Calculations on LaZnIn4 in P21/m with r2SCAN yield an elastic modulus c46 of -0.4 GPa.
With r2SCAN, we obtain for Cu3In2GaSe6 in #5 an elastic modulus c46 of 0.0 GPa.
Calculations on Sr3Pt2Si4 in #12 with r2SCAN yield an elastic modulus c11 of 112 GPa, an elastic modulus c12 of 50.5 GPa, an elastic modulus c13 of 57.2 GPa, an elastic modulus c22 of 158 GPa, an elastic modulus c23 of 59.5 GPa and an elastic modulus c33 of 131 GPa.
With r2SCAN, we obtain for NaNdTiO4 in #129 an elastic modulus c11 of 225 GPa, an elastic modulus c12 of 61.1 GPa, an elastic modulus c13 of 99.9 GPa, an elastic modulus c33 of 161 GPa, an elastic modulus c44 of 53.2 GPa and an elastic modulus c66 of 77.7 GPa.
Calculations on CrSnS3 in #11 with r2SCAN+rVV10 yield an elastic modulus c11 of 144 GPa, an elastic modulus c12 of 36.3 GPa, an elastic modulus c13 of 19.1 GPa, an elastic modulus c22 of 134 GPa, an elastic modulus c23 of 17.2 GPa and an elastic modulus c33 of 42.0 GPa.
Calculations on Mg in #229 with r2SCAN yield an elastic modulus c11 of 39.1 GPa, an elastic modulus c12 of 39.2 GPa and an elastic modulus c44 of 36.3 GPa.
With r2SCAN, we obtain for Ru5Ga4Ge in P4/mmm an elastic modulus c11 of 350 GPa, an elastic modulus c12 of 165 GPa, an elastic modulus c13 of 166 GPa, an elastic modulus c33 of 350 GPa, an elastic modulus c44 of 83.9 GPa and an elastic modulus c66 of 104 GPa.
With r2SCAN, we obtain for W3GaAl3Ge2 in #5 an elastic modulus c46 of -1.2 GPa.
With r2SCAN, we obtain for TiRhZnIn in #216 an elastic modulus c11 of 152 GPa, an elastic modulus c12 of 149 GPa and an elastic modulus c44 of 57.6 GPa.
Calculations on YMg5Ag2 in #71 with r2SCAN yield an elastic modulus c11 of 51.2 GPa, an elastic modulus c12 of 47.1 GPa, an elastic modulus c13 of 45.1 GPa, an elastic modulus c22 of 83.9 GPa, an elastic modulus c23 of 36.4 GPa and an elastic modulus c33 of 90.6 GPa.
Calculations on Au2O(TeO3)2 in #32 with r2SCAN+rVV10 yield an elastic modulus c44 of 12.5 GPa, an elastic modulus c55 of 7.0 GPa and an elastic modulus c66 of 52.9 GPa.
Calculations on Cu2BeSiTe4 in #121 with r2SCAN+rVV10 yield an elastic modulus c11 of 88.7 GPa, an elastic modulus c12 of 48.3 GPa, an elastic modulus c13 of 48.1 GPa, an elastic modulus c33 of 91.8 GPa, an elastic modulus c44 of 41.9 GPa and an elastic modulus c66 of 41.5 GPa.
With r2SCAN, we obtain for CaCoSi2 in #11 an elastic modulus c44 of 83.1 GPa, an elastic modulus c55 of 54.1 GPa, an elastic modulus c66 of 73.3 GPa, an elastic modulus c15 of 0.5 GPa, an elastic modulus c25 of 17.8 GPa and an elastic modulus c35 of -24.7 GPa.
Calculations on Zr8Ga4CN3 in #164 with r2SCAN yield an elastic modulus c11 of 278 GPa, an elastic modulus c12 of 83.0 GPa, an elastic modulus c13 of 94.6 GPa, an elastic modulus c33 of 252 GPa, an elastic modulus c44 of 106 GPa and an elastic modulus c14 of 0.3 GPa.
Calculations on B-type Tm2Si2O7 with r2SCAN yield an elastic modulus c45 of 13.4 GPa, an elastic modulus c46 of 9.2 GPa and an elastic modulus c56 of -6.5 GPa.
Calculations on Mg2Pt3O8 in #12 with r2SCAN yield an elastic modulus c44 of 73.8 GPa, an elastic modulus c55 of 56.6 GPa, an elastic modulus c66 of 26.9 GPa, an elastic modulus c15 of 23.2 GPa, an elastic modulus c25 of -11.6 GPa and an elastic modulus c35 of 0.2 GPa.
With r2SCAN, we obtain for Sr2InTaO6 in Fm-3m an elastic modulus c11 of 310 GPa, an elastic modulus c12 of 94.4 GPa and an elastic modulus c44 of 74.7 GPa.
With r2SCAN+rVV10, we obtain for La6CP2S3 in #12 an elastic modulus c46 of -10.0 GPa.
Calculations on MgSeO3·2H2O in #14 with r2SCAN yield an elastic modulus c44 of 35.5 GPa, an elastic modulus c55 of 22.5 GPa, an elastic modulus c66 of 25.0 GPa, an elastic modulus c15 of 5.4 GPa, an elastic modulus c25 of -8.2 GPa and an elastic modulus c35 of 2.5 GPa.
With r2SCAN, we obtain for LaFe6Al6 in #71 an elastic modulus c11 of 260 GPa, an elastic modulus c12 of 38.0 GPa, an elastic modulus c13 of 73.9 GPa, an elastic modulus c22 of 257 GPa, an elastic modulus c23 of 9.1 GPa and an elastic modulus c33 of 251 GPa.
Calculations on MoSbO5 in #14 with r2SCAN+U yield an elastic modulus c44 of 51.4 GPa, an elastic modulus c55 of 84.8 GPa, an elastic modulus c66 of 85.6 GPa, an elastic modulus c15 of -0.9 GPa, an elastic modulus c25 of 22.0 GPa and an elastic modulus c35 of -34.0 GPa.
Calculations on C10H10BaO8S2 in #15 with r2SCAN+rVV10 yield an elastic modulus c46 of 1.8 GPa.
Calculations on Ca2Rh2CuSi3 in #38 with r2SCAN yield an elastic modulus c44 of 56.3 GPa, an elastic modulus c55 of 58.8 GPa and an elastic modulus c66 of 84.0 GPa.
With r2SCAN, we obtain for HfNi9Si2 in #123 an elastic modulus c11 of 316 GPa, an elastic modulus c12 of 172 GPa, an elastic modulus c13 of 181 GPa, an elastic modulus c33 of 308 GPa, an elastic modulus c44 of 138 GPa and an elastic modulus c66 of 125 GPa.
Calculations on AuTa2F12 in #2 with r2SCAN+rVV10 yield an elastic modulus c44 of 11.4 GPa, an elastic modulus c55 of 16.0 GPa, an elastic modulus c66 of 3.1 GPa, an elastic modulus c14 of -1.5 GPa, an elastic modulus c15 of -2.7 GPa and an elastic modulus c16 of -1.0 GPa.
With r2SCAN, we obtain for Ti2TaSb in P4/mmm an elastic modulus c11 of 219 GPa, an elastic modulus c12 of 114 GPa, an elastic modulus c13 of 85.8 GPa, an elastic modulus c33 of 292 GPa, an elastic modulus c44 of 85.3 GPa and an elastic modulus c66 of 87.6 GPa.
Calculations on SrCaRu2Ge2 in #99 with r2SCAN yield an elastic modulus c11 of 152 GPa, an elastic modulus c12 of 45.6 GPa, an elastic modulus c13 of 34.3 GPa, an elastic modulus c33 of 56.2 GPa, an elastic modulus c44 of 28.7 GPa and an elastic modulus c66 of 69.9 GPa.
Calculations on Pd2AuZn3 in #123 with r2SCAN yield an elastic modulus c11 of 183 GPa, an elastic modulus c12 of 128 GPa, an elastic modulus c13 of 144 GPa, an elastic modulus c33 of 156 GPa, an elastic modulus c44 of 67.6 GPa and an elastic modulus c66 of 54.0 GPa.
With r2SCAN+rVV10, we obtain for Sr2VS4 in #11 an elastic modulus c44 of 20.2 GPa, an elastic modulus c55 of 30.0 GPa, an elastic modulus c66 of 9.2 GPa, an elastic modulus c15 of -16.6 GPa, an elastic modulus c25 of -1.3 GPa and an elastic modulus c35 of 6.9 GPa.
Calculations on Bi7Ta3O18 in #12 with r2SCAN yield an elastic modulus c44 of 61.6 GPa, an elastic modulus c55 of 45.0 GPa, an elastic modulus c66 of 44.4 GPa, an elastic modulus c15 of 39.9 GPa, an elastic modulus c25 of 19.1 GPa and an elastic modulus c35 of 15.1 GPa.
With r2SCAN, we obtain for Ca3Ni4Zn2 in #12 an elastic modulus c11 of 102 GPa, an elastic modulus c12 of 38.7 GPa, an elastic modulus c13 of 42.4 GPa, an elastic modulus c22 of 145 GPa, an elastic modulus c23 of 57.9 GPa and an elastic modulus c33 of 128 GPa.
Calculations on MnSb2Te4 in #12 with r2SCAN+rVV10 yield an elastic modulus c46 of -0.2 GPa.